Relaxed structures from a DFT study of the reaction CH3OH* → CH2OH* + H* on Ir(111) precovered with 3.1 acac per nm²

They can include metastable forms and reference structures, such as a clean host or a free molecule. Learned potentials proposed many of the starting structures, and made any amorphous part.

A slab (C25H35Ir150O10), relaxed in rev-vdW-DF2 with the first 100 atoms held:
220
Lattice="13.643 0 0 -6.8215 11.8152 0 0 0 30" pbc="T T F"
Ir 1.364 0.788 6
Ir 4.093 0.788 6
Ir 6.821 0.788 6
Ir 9.55 0.788 6
Ir 12.279 0.788 6
Ir 0 3.151 6
Ir 2.729 3.151 6
Ir 5.457 3.151 6
Ir 8.186 3.151 6
Ir 10.914 3.151 6
Ir -1.364 5.514 6
Ir 1.364 5.514 6
Ir 4.093 5.514 6
Ir 6.822 5.514 6
Ir 9.55 5.514 6
Ir -2.729 7.877 6
Ir 0 7.877 6
Ir 2.729 7.877 6
Ir 5.457 7.877 6
Ir 8.186 7.877 6
Ir -4.093 10.24 6
Ir -1.364 10.24 6
Ir 1.364 10.24 6
Ir 4.093 10.24 6
Ir 6.822 10.24 6
Ir 0 0 8.228
Ir 2.729 0 8.228
Ir 5.457 0 8.228
Ir 8.186 0 8.228
Ir 10.914 0 8.228
Ir -1.364 2.363 8.228
Ir 1.364 2.363 8.228
Ir 4.093 2.363 8.228
Ir 6.822 2.363 8.228
Ir 9.55 2.363 8.228
Ir -2.729 4.726 8.228
Ir 0 4.726 8.228
Ir 2.729 4.726 8.228
Ir 5.457 4.726 8.228
Ir 8.186 4.726 8.228
Ir -4.093 7.089 8.228
Ir -1.364 7.089 8.228
Ir 1.364 7.089 8.228
Ir 4.093 7.089 8.228
Ir 6.821 7.089 8.228
Ir -5.457 9.452 8.228
Ir -2.729 9.452 8.228
Ir 0 9.452 8.228
Ir 2.729 9.452 8.228
Ir 5.457 9.452 8.228
Ir 0 1.575 10.456
Ir 2.729 1.575 10.456
Ir 5.457 1.575 10.456
Ir 8.186 1.575 10.456
Ir 10.914 1.575 10.456
Ir -1.364 3.938 10.456
Ir 1.364 3.938 10.456
Ir 4.093 3.938 10.456
Ir 6.822 3.938 10.456
Ir 9.55 3.938 10.456
Ir -2.729 6.301 10.456
Ir 0 6.301 10.456
Ir 2.729 6.301 10.456
Ir 5.457 6.301 10.456
Ir 8.186 6.301 10.456
Ir -4.093 8.665 10.456
Ir -1.364 8.665 10.456
Ir 1.364 8.665 10.456
Ir 4.093 8.665 10.456
Ir 6.821 8.665 10.456
Ir -5.457 11.027 10.456
Ir -2.729 11.027 10.456
Ir 0 11.027 10.456
Ir 2.729 11.027 10.456
Ir 5.457 11.027 10.456
Ir 1.364 0.788 12.684
Ir 4.093 0.788 12.684
Ir 6.821 0.788 12.684
Ir 9.55 0.788 12.684
Ir 12.279 0.788 12.684
Ir 0 3.151 12.684
Ir 2.729 3.151 12.684
Ir 5.457 3.151 12.684
Ir 8.186 3.151 12.684
Ir 10.914 3.151 12.684
Ir -1.364 5.514 12.684
Ir 1.364 5.514 12.684
Ir 4.093 5.514 12.684
Ir 6.822 5.514 12.684
Ir 9.55 5.514 12.684
Ir -2.729 7.877 12.684
Ir 0 7.877 12.684
Ir 2.729 7.877 12.684
Ir 5.457 7.877 12.684
Ir 8.186 7.877 12.684
Ir -4.093 10.24 12.684
Ir -1.364 10.24 12.684
Ir 1.364 10.24 12.684
Ir 4.093 10.24 12.684
Ir 6.822 10.24 12.684
Ir 0.008 0.013 14.894
Ir 2.729 0.001 14.909
Ir 8.177 -0.001 14.892
Ir 10.924 0.018 14.914
Ir -1.362 2.363 14.932
Ir 1.36 2.362 14.896
Ir 4.069 2.362 14.926
Ir 6.818 2.398 14.914
Ir 9.559 2.377 14.909
Ir -0.014 4.718 14.899
Ir 2.722 4.74 14.922
Ir 5.431 4.714 14.94
Ir 8.175 4.737 14.947
Ir 10.911 4.716 14.904
Ir -1.361 7.108 14.897
Ir 1.374 7.099 14.903
Ir 4.082 7.096 14.925
Ir 6.809 7.083 14.9
Ir 9.53 7.081 14.886
Ir 2.73 9.447 14.907
Ir 5.452 9.444 14.904
Ir 8.165 9.443 14.883
Ir -2.726 9.461 14.905
Ir -0.005 9.463 14.928
Ir -1.368 11.813 14.905
Ir 8.177 1.556 17.049
Ir -2.709 6.329 17.042
Ir -0.02 6.29 17.04
Ir -4.096 8.663 17.033
Ir 2.745 1.49 17.09
Ir 10.946 1.54 17.143
Ir 5.48 1.592 17.053
Ir -1.35 3.938 17.101
Ir 4.055 3.904 17.135
Ir 6.811 3.931 17.148
Ir 9.557 3.922 17.143
Ir 1.345 3.953 17.099
Ir 2.726 6.312 17.114
Ir 5.45 6.298 17.09
Ir 8.255 6.328 17.1
Ir -1.361 8.634 17.131
Ir 1.37 8.669 17.135
Ir 4.12 8.692 17.097
Ir -5.476 10.972 17.054
Ir 0.037 11.043 17.113
Ir 5.494 11.017 17.071
Ir 2.738 11.062 17.056
Ir 0.053 1.569 17.207
Ir 6.831 8.622 17.233
Ir -2.719 11.002 17.15
O 2.248 1.293 19.061
C 1.029 1.956 19.136
C 1.333 3.484 19.132
C 5.783 6.521 19.136
O 8.14 6.843 19.089
C 6.95 7.557 19.15
O 3.947 8.891 19.238
O 10.636 1.589 19.292
C 9.705 3.814 19.289
O 3.737 3.871 19.255
O -1.554 4.181 19.257
O 6.653 4.247 19.266
O 2.437 6.39 19.283
C 1.552 8.633 19.296
O -1.601 8.684 19.292
C -2.58 10.881 19.298
O -0.196 11.292 19.285
C -1.376 11.717 19.53
H 0.52 4.011 19.648
C 10.926 4.601 19.56
H 4.896 6.94 19.635
C 2.812 9.343 19.586
H 8.837 4.304 19.738
C 1.589 7.227 19.712
H 0.698 9.163 19.728
H -3.467 11.358 19.733
C 9.855 2.438 19.791
C 2.625 3.75 19.82
C 6.201 5.274 19.826
C -2.367 9.527 19.824
H 6.031 1.916 20.047
H -0.012 0.354 20.132
H 7.738 9.316 20.121
H 4.274 1.569 20.209
H -2.045 6.534 20.186
C 5.284 1.163 20.333
C 0.181 1.427 20.279
H -0.778 1.957 20.329
H 9.822 6.283 20.314
C 6.947 8.571 20.283
H 5.981 9.09 20.329
C -2.835 5.815 20.43
H 1.834 11.051 20.441
H 3.633 11.167 20.352
C 2.779 10.502 20.535
H 0.236 5.811 20.608
H 8.155 1.559 20.703
C 0.686 6.788 20.834
H -3.958 8.607 20.88
C 9.091 2.049 21.026
H -0.104 7.525 21.017
C -3.029 9.15 21.119
H 0.717 1.557 21.24
C 2.639 3.764 21.325
C 6.178 5.245 21.33
H 7.129 8.062 21.252
H 5.431 0.9 21.401
H -2.714 5.492 21.484
H 9.663 1.324 21.618
H 8.826 2.925 21.633
H 2.846 10.104 21.567
H 2.763 2.722 21.668
H 1.692 4.136 21.732
H 6.146 4.212 21.702
H 3.482 4.354 21.704
H 7.109 5.72 21.687
H 5.339 5.832 21.728
H 1.296 6.684 21.749
H -2.388 8.471 21.698
H -3.293 10.034 21.715
